Calculated properties

Q: What does r²SCAN+rVV10 give for a self-trapped hole polaron in monoclinic ordered Cs₀.₄Rb₀.₆Br in C2/m, no. 12?
A: The E_trap is 0.93 eV, the level energy relative to the VBM (E − E_VBM) is 2.49 eV and the strain energy of the distorted lattice is 1.56 eV.

Q: What does r²SCAN give for the (010) surface of La2Rh5B4 in Fmmm (ending in 2 B over 4 Rh and, on the other side, ending in La2Rh over 2 B)?
A: The mean surface energy γ is 1.69 J/m^2 and the mean tensile surface stress averaged over in-plane directions is 1.1 N/m.